{"compound": "CdSb", "space_group": "Pbca", "system": "biaxial ε_∥ = +0.5%, (001) plane", "method": "PBE", "strain energy per atom [meV per atom]": 0.325, "⟨σ_∥⟩ (tension positive) [GPa]": 0.349}